crystal, symmetry, functional, remark, result
HfPtS₄, No. 10, PBE+D3(BJ), -, orientationally averaged effective hole mass (harmonic average) 0.562 m0
Hf₃TiN₄, No. 221, DFT-PBE, -, mean density of states in a window of roughly ±0.2 eV centred on EF 0.382 states/eV per atom
Ge₅SiN₈, No. 82, DFT-r2SCAN, doubtful, orientationally averaged effective hole mass (harmonic average) 1.451 m0
ZrGeSiO₆, No. 3, DFT-r2SCAN, -, ΔEf -2.73 eV atom⁻¹